First-principles data

bare rutile TiO2(110), ordered monolayer of the carboxylic acid C19H38O2 (R-COOH → RCOO* + H*, R = octadecyl, H* on a surface anion), 2.61 molecules per nm², 1 per cell by optB88-vdW on rev-vdW-DF2 geometries (remark: this kind of calculation missed its lab check; sensitive to the slab's thickness; such changes were mostly too negative) -> change in work function on coating (the step in the vacuum level, with no band bending) -1.42 eV
Hf in place of one Al atom in the top plane of the Al/Ru-terminated RuAl(110) surface by RPBE on rescaled rev-vdW-DF2 geometries (remark: the same calculation in rev-vdW-DF2 missed its lab check on pure metals) -> substitution energy (Hf taken from solid Hf, Al returned to solid Al) -0.48 eV, segregation energy (from the like site 4.2 Å deep, negative if this site is favored) -0.14 eV
amorphous In-Ga-Zn oxide (In:Ga:Zn = 5:1:3), O atom (bonded to 4 In; 2.95 Å from the defect) at an O vacancy (charge 0; the missing O was bonded to 4 In; nearest metals In at 1.8 Å, In at 1.9 Å, In at 1.9 Å, In at 3.6 Å and In at 3.7 Å) by r²SCAN (remark: such values missed their lab check; a learned potential made the glass) -> quadrupole coupling C_Q of ¹⁷O 3.34 MHz, field-gradient asymmetry η 0.29
zinc-blende InP (F-43m), S on P's site next to interstitial H, in its lowest form at each charge by DD-r²SCAN (remark: the pair may not be bound) -> transition level above valence band (+2/0) 0.81 eV, pressure coefficient of the transition level's height above the valence band (+2/0) -37 meV/GPa, pressure coefficient of the transition level's depth below the conduction band (+2/0) 125 meV/GPa
the gas-phase dissociative electron attachment e⁻ + La(SiMe3)Cl2 → LaCl2⁻ + SiMe3 by B2GP-PLYP-D3(BJ)//ωB97X-D3(BJ) (remark: not checked against measurements) -> thermochemical threshold energy at 0 K 1.10 eV
polar orthorhombic (Pca21) HfO2 with Sc on 12.5% of the cation sites and compensating vacancies on 3.12% of the O sites, (001) film at 0% biaxial strain, one quasi-random Hf28Sc4O62 cell, uniform polarization reversal through the tetragonal structure by r²SCAN+rVV10 (remark: the tetragonal structure is distorted) -> volume per cation site (at the transition state) 33.05 Å³, calculated band gap (at the transition state) 4.6 eV
gaseous W(CO)4(PMe3), name: tetracarbonyl(trimethylphosphine)tungsten by G0W0@ωB97X-D3(BJ)//ωB97X-D3(BJ) (remark: not checked against measurements) -> binding energy of occupied level 1 (counted from the highest, with levels of like energy grouped) 7.2 eV, binding energy of occupied level 2 (counted from the highest, with levels of like energy grouped) 7.4 eV, binding energy of occupied level 3 (counted from the highest, with levels of like energy grouped) 10.3 eV, binding energy of occupied level 4 (counted from the highest, with levels of like energy grouped) 12.5 eV, binding energy of occupied level 5 (counted from the highest, with levels of like energy grouped) 13.3 eV, binding energy of occupied level 6 (counted from the highest, with levels of like energy grouped) 13.8 eV
rutile GeO2 (P42/mnm) doped with W on 4.17% of the Ge sites (1.5×10²¹ cm⁻³), periodic array of neutral dopants, at the undoped r2SCAN lattice, site symmetry mmm, no spin-orbit coupling by LAK on r²SCAN geometries (remark: not checked against measurements; another form is close in energy, and other methods may prefer it) -> magnetic moment per dopant 2 μB, magnetic moment on W 1.54 μB, magnetic moment on W's neighbors 0.04 μB
adatom of Ni on the S face of free-standing Janus 2H-WSSe monolayer by HSE (remark: not checked against measurements) -> binding energy of the free neutral atom to the sheet (positive if bound) 1.73 eV
amorphous oxide with a metal composition of In:Ga:Zn = 2:1:3, O atom (bonded to 2 In and 2 Zn; 3.46 Å from the defect) at an O vacancy (charge 0; the missing O was bonded to 2 In, 1 Ga and 1 Zn; nearest metals In at 1.7 Å, Zn at 1.9 Å, Ga at 2.1 Å, In at 2.7 Å and Zn at 3.7 Å) by r²SCAN (remark: such values missed their lab check; a learned potential made the glass) -> quadrupole coupling C_Q of ¹⁷O 3.21 MHz, field-gradient asymmetry η 0.16
single tungsten adatom on the (111) surface of copper with quarter-monolayer nitrogen coverage by r²SCAN+rVV10 (remark: the adatom is metastable, as it's lower once it enters or rearranges the surface; the added element's arrangement is assumed) -> distance to the nearest N atom (at its lowest site) 1.83 Å, height above the clean surface's outermost atom (at its lowest site) 1.16 Å, Bader charge (at its lowest site) 1.94 e, magnitude of its Hirshfeld spin moment (at its lowest site) 0.49 μB
a shorted capacitor of polar (Pca21) Hf0.5Zr0.5O2 (001) between Ti-ended TiN(111) electrodes, 8 cation planes thick, ordered alloy, rock-salt TiN strained to fit the film, abrupt single-domain model, polarization counted from cubic fluorite, with 1/2 N added for each outermost cation at its top interface, polarized toward the top interface by spin-polarized r²SCAN+rVV10 on geometries relaxed without spin (remark: the same calculation in HSE06 missed its lab check; a band edge is near the Fermi level in r2SCAN+rVV10, so carriers may spill into the film; electrons in the film probably pin an interface's barrier) -> electron barrier (interface that the polarization points toward) 0.27 eV
(0001)-oriented α-Al2O3 with a hydroxylated surface (15.3 bridging OH sites/nm²), band of the C-C stretch of CH3 bonded to C (mixed with the bend of OH bonded to two Al; twist of CH2 bonded to C and Ru; the higher in wavenumber of 2 such; one mode per cell) at the reacting site after the step Ru(dmbd)(CO)3 → Ru(dmbd)(CO)2* + CO (dmbd = 2,3-dimethylbutadiene), 1.4 nm² cell by GGA-PBEsol (remark: the product may have lower forms) -> mean length of the stretching bonds 1.497 Å
aluminium nitride, Y-H pair (Y_Al–H_i), charge +1, atom: Al with 4 N at 1.85 to 1.98 Å, 2.1 Å from the defect by HSE06 ΔSCF on r²SCAN geometries (remark: such values missed their lab check, which had only other elements) -> core-level Al 2p binding-energy shift (relative to the perfect crystal) 0.88 eV
shorted FeCAP made of (001)-oriented Pca21 HfO2 and Mo(110) electrodes, 8 cation planes thick, bcc Mo strained to fit the film, abrupt single-domain model, polarization counted from cubic fluorite, with 1/2 N added for each outermost cation at its top interface, polarized away from the top interface by RPBE on r²SCAN+rVV10 geometries (remark: the same calculation in HSE06 missed its lab check) -> electron barrier (interface that the polarization points away from) 1.78 eV, electron barrier (interface that the polarization points toward) 2.19 eV, hole barrier (interface that the polarization points away from) 2.80 eV, hole barrier (interface that the polarization points toward) 2.39 eV
amorphous Ga-Zn oxide (Ga:Zn = 1:5), H atom (neighbours Zn at 1.63 Å (which has 3 O), Zn at 1.71 Å (3 O); nearest O at 2.49 and 2.79 Å) at an O vacancy holding one H (charge 0; as H on metal; the missing O was bonded to 5 Zn; nearest metals Zn at 2.0 Å, Zn at 2.2 Å, Zn at 2.2 Å, Zn at 2.4 Å and Zn at 2.5 Å) by r²SCAN (remark: a learned potential made the glass; it may ionize in a larger cell; this form is never the stable one in HSE06) -> net s spin on the atom (in its PAW sphere) 0.012 electrons
tungstenite (tungsten(IV) sulfide) (P6_3/mmc, no. 194), F interstitial, with the pure elements as reservoirs by HSE (remark: a lower state may be missing; not checked against measurements) -> formation energy with Fermi level at valence band top (charge -1) 0.12 eV
ordered In0.5Al0.5P (P-4m2, no. 115), Na-on-Al substitution by DD-RSH-CAM -> zero phonon line (electron capture at charge -1) 1.62 eV, relaxation energy (electron capture at charge -1) 0.32 eV, mean phonon energy (electron capture at charge -1) 29 meV, lower bound on the Huang Rhys factor (electron capture at charge -1) 11.0, classical barrier to nonradiative capture (electron capture at charge -1) 1.33 eV, emission peak if radiative (electron capture at charge -1) 1.30 eV
dried amorphous SiO2 substrate with exposed, strained silicon sites and 1.4 × 10¹⁴ free OH groups per cm², surface O atom (bonded to Si, and to Si of the adsorbate; 0.9 Å below the adsorbate-free surface's top heavy atom) beside reacted SiH3(NMe2) (split into C2H8NSi (on O) and H (on Si)), coverage 0.69 per nm² by r²SCAN on r²SCAN+rVV10 geometries (remark: one small patch, and a learned potential made the glass; the surface is metastable, as it has a lower form; other products may be lower) -> Bader charge of O (ground state) -1.63 e, Bader charge of O (with the core hole, counting its charge) -0.91 e
am-Ga2O3, O atom (bonded to 4 Ga; to 3 Ga without the defect; 2.60 Å from the defect) at an O vacancy holding two H (charge +2; as one H on metal and a hydroxyl; the missing O was bonded to 3 Ga; nearest metals Ga at 1.8 Å, Ga at 1.8 Å, Ga at 2.3 Å, Ga at 2.9 Å and Ga at 3.3 Å) by LAK on r²SCAN geometries (remark: such values missed their lab check; a learned potential made the glass) -> quadrupole coupling C_Q of ¹⁷O -3.61 MHz
the first intermediate in the aqueous cleavage of the Si-Si bond of SiF3-SiH2CH3 (a cluster model of carbon-doped silicon) by water, 3 further explicit waters, in pure water, associative path; at this point: adduct by ωB97M-V/SMD//B3LYP-D4 -> Si-Si Wiberg bond order (bond to the leaving group) 0.89, intrinsic atomic orbital charge on the central Si 1.64 e, intrinsic atomic orbital charge on the leaving Si 0.53 e, Si-O Wiberg bond order (new bond) 0.56
aqueous cleavage of the Ge-Ge bond of Ge(OH)2-Ge on an edge of a ten-atom cage cut from germanium and capped with H, as on a (100) face (a cluster model of germanium) by F⁻, 3 further explicit waters, etchant at 1 mol/L, associative path by ωB97M-V/C-PCM//B3LYP-D4 (remark: this method missed its lab check; ωB97M-V's barriers for Ge and SiGe are far above those from measured etch rates) -> Gibbs energy barrier at 25 °C (largest rise from the reactants or any minimum reached first) 105.1 kJ/mol, log10 of the Eyring rate per bond in s⁻¹ (25 °C, 1 mol/L of etchant) -5.6
aqueous reaction of OH⁻ and N(CH3)4⁺ with Si(NHSiH3)F2-NHSiH3 (a model cluster for Si3N4) that breaks the Si–N bond, 3 further explicit waters, etchant at 1 mol/L, its parts already together, associative path by LC-ωPBE-D3(BJ)/SMD//B3LYP-D4 (remark: this method missed its lab check) -> Gibbs energy of the reactant complex relative to the separated reactants (25 °C) 28.1 kJ/mol, Gibbs energy of the first intermediate relative to the separated reactants (adduct, 25 °C) -52.2 kJ/mol, Gibbs energy of the second transition state relative to the separated reactants (H transfer, 25 °C) -5.5 kJ/mol, Gibbs energy of the second intermediate relative to the separated reactants (adduct, 25 °C) -2.8 kJ/mol, Gibbs energy of the product complex relative to the separated reactants (25 °C) -75.3 kJ/mol
monoclinic zirconium(IV) oxide, N-Sc pair (N_O–Sc_Zr), charge -1, spin 1/2, on the O site with 4 Zr at a mean 2.21 Å, about C1 symmetry, nucleus: N with 3 Zr at 2.15 to 2.21 Å and 1 Sc at 2.56 Å, part of the defect and with the most spin by PBEsol on HSE06 geometries (remark: this charge is never the stable one) -> isotropic ¹⁴N hyperfine coupling a 12.9 MHz, axial ¹⁴N hyperfine coupling b (A∥ = a + 2b) 30.9 MHz, quadrupole coupling eQVzz/h of ¹⁴N 5.50 MHz, net spin on the atom (in its Voronoi cell) 0.706 electrons